First-principles data

Crystal & Space group & Theory & Result \\
\hline
Sr2FeRuO6 & P1 & DFT-r2SCAN & maximum local magnetic moment 3.78 μB; μ_0M_s 0.00 T; energy of the lowest non-ferromagnetic order relative to the ferromagnetic state -91 meV per magnetic atom \\
Mn2PtO6 & #162 & r2SCAN+U+rVV10 & bulk modulus B_0 78 GPa \\